Simulation summary

In<sub>2</sub>SeS (Cm, no. 8), ε_[010] = -2%, uniaxial by DD-r²SCANH → computed smallest direct gap 2.341 eV